Relaxed structures from a DFT study of interstitial Be at the As core of the 30° Shockley partial in GaAs (F-43m)

They can include metastable forms and reference structures, such as a clean host or a free molecule. Learned potentials proposed many of the starting structures, and made any amorphous part.

The defect in the dipole's cell (As288BeGa288, charge -1, net moment 1 μB), relaxed in r2SCAN:
577
Lattice="21.4436 -19.6645 0.9696 20.3312 19.6645 -0.8532 0 0 16.0337" pbc="T T T"
As 12.495 9.406 -0.36
Ga 28.731 10.237 -0.28
As 17.197 6.131 -0.184
Ga 26.462 6.943 -0.202
As 19.493 9.396 -0.16
As 26.433 9.395 -0.204
Ga 14.83 10.214 -0.232
Ga 21.81 10.211 -0.153
As 14.855 12.675 -0.202
Ga 17.26 3.677 -0.12
Ga 24.221 3.673 -0.097
As 24.156 6.126 -0.15
Ga 19.517 6.941 -0.15
As 21.814 12.667 -0.116
Ga 17.187 13.486 -0.127
Ga 24.128 13.486 -0.142
As 24.159 15.943 -0.065
Ga 15.15 0.405 0.045
Ga 22.037 0.401 0.041
As 17.247 15.941 -0.04
Ga 19.577 16.775 -0.009
As 12.869 -0.438 0.1
Ga 26.861 -2.858 0.237
Be 9.435 -0.647 0.242
Ga 12.964 -2.898 0.268
As 29.296 -6.936 0.402
As 31.643 -3.585 0.397
Ga 10.714 -6.226 0.466
Ga 31.624 -6.067 0.496
As 10.698 -3.79 0.472
As 8.393 -6.991 0.607
Ga 6.136 -2.898 0.747
Ga 33.999 -2.807 0.865
As 6.258 -0.422 0.923
Ga 3.975 0.424 0.96
As 41.195 -0.426 1.117
Ga 38.915 0.413 1.172
As 4.229 2.878 1.211
As 34.16 -0.365 1.285
Ga 6.586 3.681 1.288
As 6.641 6.142 1.377
Ga 34.489 3.746 1.511
As 34.529 6.187 1.541
Ga 8.987 6.929 1.555
Ga 11.33 10.254 1.618
As 11.42 2.806 1.692
As 32.189 2.996 1.679
As 13.689 6.127 1.722
Ga 29.911 7.001 1.675
As 29.895 9.44 1.699
Ga 13.743 3.668 1.797
As 27.624 6.137 1.794
Ga 16.018 6.944 1.806
As 16.003 9.401 1.786
As 22.965 9.39 1.848
Ga 18.328 10.214 1.841
Ga 25.274 10.204 1.811
As 25.265 12.653 1.848
As 18.438 2.857 1.906
As 25.384 2.857 1.911
Ga 20.748 3.671 1.918
Ga 27.68 3.681 1.852
As 20.683 6.124 1.862
Ga 22.995 6.938 1.855
As 18.343 12.67 1.879
Ga 20.664 13.489 1.899
As 23.223 -0.419 2.047
As 30.042 -0.408 1.956
Ga 18.582 0.407 2.046
Ga 25.521 0.404 2.01
As 20.714 15.945 1.983
Ga 23.032 16.78 1.967
As 16.29 -0.417 2.076
Ga 11.755 0.396 2.121
As 18.726 -16.788 2.215
Ga 21.039 -15.957 2.185
As 21.047 -3.686 2.188
Ga 16.407 -2.87 2.202
Ga 23.357 -2.87 2.191
As 21.106 -13.502 2.258
Ga 16.5 -12.669 2.315
Ga 23.426 -12.682 2.27
As 16.506 -10.22 2.336
As 23.451 -10.226 2.294
Ga 18.814 -9.406 2.293
Ga 25.776 -9.413 2.339
As 18.793 -6.954 2.273
As 25.769 -6.956 2.309
Ga 14.16 -6.155 2.338
Ga 21.104 -6.138 2.258
As 14.114 -3.703 2.278
As 28.053 -3.679 2.285
Ga 30.372 -2.821 2.322
As 9.545 -0.603 2.344
Ga 28.094 -6.135 2.379
Ga 32.167 0.656 2.38
As 30.451 -10.258 2.483
Ga 11.879 -9.433 2.452
As 11.864 -6.991 2.468
As 32.793 -6.933 2.537
Ga 9.558 -3.031 2.528
Ga 7.238 -6.203 2.638
As 7.245 -3.763 2.714
Ga 35.135 -6.149 2.76
As 35.189 -3.692 2.848
Ga 37.545 -2.891 2.944
As 2.844 -0.418 2.965
Ga 0.555 0.419 3.03
Ga 7.423 0.44 2.966
As 37.78 -0.438 3.158
Ga 35.501 0.364 3.253
As 7.779 2.859 3.305
As 35.616 2.852 3.465
Ga 10.171 3.596 3.623
As 10.162 6.08 3.594
Ga 33.379 6.998 3.561
As 12.496 9.408 3.65
Ga 31.084 3.851 3.693
As 31.052 6.265 3.684
Ga 12.493 6.933 3.7
Ga 28.739 10.225 3.728
As 14.941 2.852 3.841
As 28.842 2.863 3.844
As 17.196 6.129 3.826
Ga 26.466 6.949 3.805
As 19.493 9.395 3.847
As 26.435 9.399 3.805
Ga 14.829 10.221 3.778
As 14.849 12.684 3.809
As 21.919 2.854 3.933
Ga 17.258 3.675 3.891
Ga 24.22 3.671 3.91
As 24.161 6.125 3.857
Ga 19.516 6.941 3.859
Ga 21.81 10.211 3.856
As 21.816 12.667 3.893
Ga 17.182 13.49 3.886
Ga 24.13 13.487 3.87
As 24.168 15.943 3.946
Ga 22.057 0.402 4.038
Ga 28.914 0.382 3.98
As 17.237 15.945 3.98
Ga 19.567 16.778 4.003
As 12.856 -0.443 4.15
As 19.762 -0.416 4.055
As 26.63 -0.421 4.056
Ga 15.134 0.405 4.074
As 22.185 -16.784 4.179
Ga 17.577 -15.965 4.237
Ga 24.517 -15.957 4.195
As 17.576 -3.688 4.209
As 24.534 -3.692 4.219
Ga 19.876 -2.867 4.179
As 17.641 -13.506 4.302
As 24.587 -13.5 4.273
Ga 19.951 -12.684 4.27
Ga 26.921 -12.69 4.343
As 19.969 -10.228 4.294
Ga 15.349 -9.407 4.349
Ga 22.285 -9.411 4.294
As 15.327 -6.96 4.333
As 22.269 -6.957 4.271
Ga 17.63 -6.139 4.275
Ga 24.589 -6.145 4.297
Ga 12.961 -2.898 4.288
Ga 26.85 -2.866 4.254
As 13.047 -10.23 4.434
As 26.953 -10.226 4.356
As 29.299 -6.935 4.41
As 31.657 -3.584 4.401
Ga 29.287 -9.409 4.462
Ga 10.706 -6.198 4.497
Ga 31.629 -6.067 4.502
As 10.691 -3.758 4.531
As 8.396 -6.998 4.621
Ga 6.151 -2.899 4.762
Ga 34.037 -2.846 4.858
As 6.291 -0.435 4.935
Ga 32.25 0.652 4.863
Ga 4.014 0.424 4.979
As 41.162 -0.422 5.134
Ga 38.871 0.413 5.206
As 4.236 2.879 5.222
As 34.369 -0.432 5.28
Ga 6.591 3.685 5.306
As 6.643 6.145 5.386
Ga 34.509 3.752 5.485
As 34.537 6.191 5.541
As 32.226 2.976 5.641
Ga 8.989 6.928 5.565
Ga 11.329 10.256 5.627
As 11.401 2.796 5.693
As 13.684 6.118 5.731
Ga 29.905 7.008 5.716
As 29.894 9.442 5.724
Ga 13.728 3.654 5.807
Ga 27.672 3.685 5.831
As 27.619 6.14 5.803
Ga 16.012 6.939 5.813
As 16.001 9.398 5.792
Ga 18.327 10.21 5.849
Ga 25.274 10.204 5.821
As 18.442 2.857 5.914
As 25.377 2.856 5.92
Ga 20.751 3.672 5.927
As 20.685 6.125 5.87
Ga 22.996 6.938 5.861
As 22.964 9.389 5.856
As 18.344 12.665 5.884
As 25.265 12.652 5.859
Ga 20.664 13.488 5.906
As 30.24 -0.351 5.951
Ga 18.604 0.407 6.046
Ga 25.485 0.403 6.045
As 20.715 15.943 5.987
Ga 23.031 16.781 5.972
As 16.322 -0.421 6.073
As 23.198 -0.423 6.069
Ga 11.604 0.364 6.109
As 18.716 -16.787 6.227
Ga 21.034 -15.958 6.196
As 21.043 -3.687 6.198
Ga 16.415 -2.873 6.207
Ga 23.352 -2.872 6.202
As 21.104 -13.501 6.266
Ga 16.505 -12.666 6.319
Ga 23.426 -12.68 6.278
As 16.507 -10.218 6.344
As 23.453 -10.223 6.301
Ga 18.814 -9.404 6.301
Ga 25.78 -9.409 6.349
As 18.791 -6.953 6.282
As 25.777 -6.949 6.317
Ga 14.167 -6.158 6.345
Ga 21.101 -6.139 6.267
As 14.127 -3.709 6.287
As 28.075 -3.659 6.29
Ga 30.4 -2.784 6.321
Ga 28.105 -6.121 6.386
As 30.452 -10.258 6.493
Ga 11.885 -9.452 6.455
As 11.879 -7.02 6.462
As 32.79 -6.932 6.548
Ga 7.237 -6.198 6.649
Ga 9.54 -2.975 6.575
As 7.242 -3.762 6.735
Ga 35.13 -6.148 6.779
As 35.173 -3.689 6.882
Ga 37.524 -2.878 6.962
As 9.583 -0.606 7.029
As 2.839 -0.418 6.956
Ga 0.562 0.421 7.019
Ga 7.406 0.403 6.983
As 37.698 -0.418 7.201
Ga 35.405 0.445 7.335
As 7.765 2.839 7.314
As 35.597 2.903 7.484
Ga 10.156 3.582 7.626
As 10.159 6.071 7.603
Ga 33.379 6.979 7.569
Ga 31.085 3.728 7.679
As 31.072 6.178 7.682
Ga 12.489 6.93 7.706
As 12.495 9.406 7.657
Ga 28.729 10.236 7.739
As 14.944 2.845 7.845
As 28.813 2.884 7.843
As 17.196 6.13 7.832
Ga 26.461 6.941 7.816
As 26.432 9.392 7.814
Ga 14.829 10.214 7.785
As 14.854 12.675 7.814
Ga 28.998 0.44 7.915
As 21.919 2.853 7.944
Ga 17.255 3.676 7.895
Ga 24.221 3.673 7.92
As 24.156 6.125 7.867
Ga 19.516 6.941 7.867
As 19.492 9.395 7.856
Ga 21.809 10.211 7.864
As 21.812 12.666 7.902
Ga 17.185 13.486 7.889
Ga 24.124 13.489 7.877
As 26.698 -0.41 8.034
As 17.244 15.941 7.976
As 24.157 15.942 7.955
Ga 19.572 16.776 8.006
As 12.9 -0.44 8.097
As 19.75 -0.417 8.074
Ga 15.162 0.396 8.059
Ga 22.042 0.4 8.059
As 22.187 -16.782 8.185
Ga 24.519 -15.954 8.202
As 17.573 -3.69 8.221
As 24.541 -3.684 8.225
Ga 19.874 -2.869 8.191
Ga 17.576 -15.958 8.251
As 17.639 -13.5 8.312
As 24.587 -13.498 8.28
Ga 19.95 -12.681 8.279
As 19.97 -10.225 8.302
Ga 22.286 -9.408 8.302
As 15.325 -6.966 8.345
As 22.273 -6.953 8.278
Ga 17.627 -6.142 8.286
Ga 24.593 -6.139 8.303
Ga 12.958 -2.894 8.287
Ga 26.86 -2.858 8.254
Ga 26.923 -12.693 8.353
As 13.043 -10.244 8.446
As 26.952 -10.228 8.366
Ga 15.345 -9.415 8.359
As 29.295 -6.935 8.42
As 31.643 -3.584 8.413
Ga 29.286 -9.409 8.47
Ga 10.731 -6.26 8.491
Ga 31.624 -6.066 8.513
As 10.724 -3.853 8.499
As 8.399 -6.997 8.627
Ga 6.128 -2.873 8.766
Ga 33.999 -2.806 8.881
As 6.206 -0.41 8.956
Ga 3.95 0.426 8.995
As 41.186 -0.425 9.124
Ga 38.909 0.414 9.183
As 4.224 2.879 9.233
As 34.162 -0.365 9.3
Ga 6.591 3.669 9.311
As 6.641 6.135 9.398
Ga 34.49 3.746 9.529
As 34.529 6.186 9.561
Ga 8.986 6.926 9.57
Ga 11.329 10.254 9.634
As 11.419 2.793 9.695
As 32.19 2.995 9.696
As 13.688 6.124 9.736
Ga 29.91 6.997 9.692
As 29.896 9.434 9.715
Ga 13.732 3.661 9.807
As 27.624 6.135 9.811
Ga 16.015 6.942 9.821
As 16.001 9.4 9.802
Ga 25.274 10.205 9.827
As 18.439 2.857 9.921
As 25.383 2.856 9.929
Ga 20.747 3.672 9.934
Ga 27.68 3.679 9.87
As 20.683 6.124 9.879
Ga 22.995 6.938 9.872
As 22.964 9.39 9.864
Ga 18.326 10.212 9.858
As 18.339 12.668 9.895
As 25.267 12.654 9.862
Ga 20.659 13.488 9.915
As 9.499 -0.615 9.96
As 30.043 -0.408 9.973
Ga 25.521 0.403 10.028
As 20.704 15.943 9.999
Ga 23.019 16.779 9.978
As 16.305 -0.42 10.089
As 23.222 -0.42 10.067
Ga 11.693 0.357 10.07
Ga 18.59 0.407 10.065
As 18.722 -16.788 10.231
Ga 21.035 -15.955 10.201
As 21.047 -3.686 10.207
Ga 16.411 -2.872 10.219
Ga 23.357 -2.871 10.209
As 21.105 -13.5 10.273
Ga 16.5 -12.669 10.333
Ga 23.425 -12.68 10.285
As 23.45 -10.224 10.31
Ga 18.814 -9.405 10.31
As 18.793 -6.954 10.291
As 25.769 -6.955 10.326
Ga 21.104 -6.138 10.275
As 14.122 -3.707 10.29
As 28.052 -3.678 10.302
Ga 30.373 -2.82 10.339
As 16.506 -10.22 10.355
Ga 25.776 -9.412 10.356
Ga 14.165 -6.158 10.355
Ga 28.094 -6.135 10.396
Ga 32.169 0.655 10.397
As 30.451 -10.259 10.5
Ga 11.887 -9.458 10.472
As 11.881 -7.026 10.484
Ga 9.555 -2.968 10.479
As 32.793 -6.933 10.554
Ga 7.238 -6.189 10.649
As 7.253 -3.752 10.722
Ga 35.135 -6.149 10.777
As 35.188 -3.692 10.864
Ga 37.544 -2.891 10.961
As 2.794 -0.419 10.975
Ga 0.522 0.422 11.046
Ga 7.515 0.379 10.954
As 37.782 -0.438 11.175
Ga 35.502 0.364 11.27
As 7.787 2.826 11.32
As 35.615 2.852 11.483
Ga 10.164 3.588 11.616
As 10.165 6.075 11.608
Ga 33.381 6.995 11.584
Ga 31.085 3.85 11.71
As 31.052 6.264 11.701
Ga 12.493 6.933 11.711
As 12.496 9.408 11.666
Ga 28.738 10.222 11.741
As 17.195 6.128 11.841
Ga 26.466 6.948 11.821
As 26.434 9.397 11.82
Ga 14.828 10.221 11.794
As 14.848 12.684 11.826
As 14.939 2.851 11.85
As 21.917 2.853 11.95
As 28.843 2.863 11.861
Ga 17.256 3.673 11.904
Ga 24.219 3.67 11.927
As 24.16 6.124 11.874
Ga 19.515 6.94 11.875
As 19.492 9.394 11.864
Ga 21.808 10.21 11.872
As 21.813 12.665 11.908
Ga 17.181 13.489 11.903
Ga 24.126 13.485 11.88
Ga 28.915 0.382 11.998
As 17.234 15.945 11.998
As 24.159 15.94 11.956
Ga 19.564 16.777 12.021
As 12.845 -0.446 12.112
As 19.76 -0.416 12.078
As 26.631 -0.421 12.074
Ga 15.124 0.403 12.066
Ga 22.055 0.402 12.059
As 22.177 -16.782 12.196
Ga 24.51 -15.951 12.206
As 17.576 -3.688 12.229
As 24.534 -3.691 12.237
Ga 19.876 -2.867 12.199
Ga 17.575 -15.965 12.254
As 17.641 -13.506 12.32
As 24.583 -13.495 12.29
Ga 19.951 -12.684 12.287
As 19.968 -10.228 12.311
Ga 22.284 -9.411 12.311
As 22.269 -6.956 12.289
Ga 17.631 -6.139 12.295
Ga 24.588 -6.144 12.314
Ga 12.963 -2.897 12.293
Ga 26.85 -2.866 12.271
Ga 26.92 -12.689 12.356
As 26.952 -10.225 12.373
Ga 15.349 -9.408 12.369
As 15.328 -6.96 12.353
As 29.299 -6.935 12.427
As 31.658 -3.584 12.419
As 13.049 -10.234 12.462
Ga 29.287 -9.41 12.478
Ga 10.71 -6.214 12.486
Ga 31.629 -6.067 12.519
As 10.696 -3.777 12.473
As 8.396 -7 12.628
Ga 6.137 -2.898 12.759
Ga 34.037 -2.846 12.875
As 6.223 -0.426 12.9
Ga 32.252 0.651 12.88
Ga 3.962 0.431 12.97
As 41.153 -0.422 13.159
Ga 38.865 0.413 13.229
As 4.229 2.881 13.233
As 34.372 -0.433 13.299
Ga 6.591 3.682 13.295
As 6.642 6.142 13.399
Ga 34.51 3.751 13.505
As 34.537 6.19 13.563
Ga 8.989 6.924 13.575
Ga 11.329 10.254 13.643
As 11.416 2.815 13.704
As 32.227 2.975 13.659
As 13.688 6.127 13.745
Ga 29.906 7.009 13.733
As 29.893 9.444 13.739
Ga 13.742 3.667 13.819
Ga 27.672 3.686 13.848
As 27.62 6.141 13.82
Ga 16.017 6.943 13.829
As 16.002 9.4 13.809
Ga 25.273 10.201 13.836
As 18.439 2.857 13.929
As 25.377 2.857 13.937
Ga 20.749 3.671 13.944
As 20.684 6.124 13.886
Ga 22.996 6.936 13.878
As 22.964 9.389 13.872
Ga 18.329 10.211 13.865
As 18.345 12.666 13.901
As 25.262 12.651 13.87
Ga 20.665 13.487 13.922
As 30.241 -0.351 13.968
As 20.715 15.943 14.004
Ga 23.031 16.779 13.982
As 16.298 -0.419 14.085
As 23.198 -0.422 14.088
Ga 11.717 0.403 14.103
Ga 18.589 0.407 14.064
Ga 25.485 0.403 14.063
As 18.714 -16.788 14.244
Ga 21.03 -15.957 14.212
As 21.043 -3.687 14.217
Ga 16.412 -2.87 14.225
Ga 23.352 -2.872 14.22
As 9.477 -0.592 14.17
As 21.103 -13.501 14.284
Ga 16.506 -12.666 14.338
Ga 23.424 -12.679 14.295
As 23.452 -10.222 14.319
Ga 18.815 -9.405 14.32
As 18.792 -6.953 14.301
As 25.777 -6.948 14.334
Ga 21.102 -6.139 14.285
As 14.121 -3.705 14.298
As 28.076 -3.659 14.307
Ga 30.401 -2.784 14.338
As 16.507 -10.218 14.363
Ga 25.779 -9.408 14.365
Ga 14.164 -6.157 14.362
Ga 28.106 -6.121 14.403
As 30.451 -10.261 14.509
Ga 11.882 -9.44 14.476
As 11.87 -7.002 14.477
Ga 9.534 -3.032 14.501
As 32.79 -6.933 14.565
Ga 7.235 -6.208 14.655
As 7.23 -3.767 14.734
Ga 35.13 -6.148 14.797
As 35.173 -3.689 14.9
Ga 7.334 0.452 14.917
Ga 37.524 -2.879 14.981
As 2.837 -0.419 14.972
Ga 0.559 0.42 15.043
As 37.699 -0.419 15.225
As 7.771 2.854 15.32
Ga 35.406 0.444 15.356
As 35.598 2.901 15.502
Ga 10.172 3.587 15.641
As 10.16 6.073 15.62
Ga 33.377 6.986 15.588
Ga 31.085 3.729 15.696
As 31.072 6.18 15.699
Ga 12.493 6.93 15.723
Ga 28.999 0.441 15.931
As 14.944 2.853 15.863
As 28.813 2.885 15.859
As 21.918 2.853 15.961
As 19.742 -0.417 16.09
As 26.7 -0.41 16.051
As 22.187 -16.783 16.201
Ga 24.517 -15.953 16.212
As 17.569 -3.688 16.238
As 24.542 -3.685 16.242
Ga 19.871 -2.868 16.208
Ga 17.577 -15.959 16.269
As 17.64 -13.501 16.33
As 24.586 -13.498 16.297
Ga 19.951 -12.682 16.297
As 19.971 -10.226 16.32
Ga 22.287 -9.408 16.319
As 22.274 -6.954 16.296
Ga 17.626 -6.141 16.303
Ga 24.594 -6.139 16.321
Ga 26.921 -12.691 16.364
As 26.952 -10.227 16.381
Ga 15.344 -9.413 16.376
As 15.321 -6.963 16.362
As 13.039 -10.234 16.466
Ga 29.286 -9.41 16.485
